Computed values

InGaZnO₄ (amorphous, low density, 4.75 g/cm³), O atom (bonded to 2 In and 1 Zn; 3.01 Å from the defect) at an O vacancy holding one H (charge +1; as H on metal; the missing O was bonded to 2 In and 1 Ga; nearest metals Ga at 1.9 Å, In at 2.1 Å, In at 2.5 Å, Ga at 3.3 Å and In at 3.7 Å); HSE06 on r²SCAN geometries (remark: such values missed their lab check; a learned potential made the glass); C_Q (e²qQ/h) of ¹⁷O: 5.26 MHz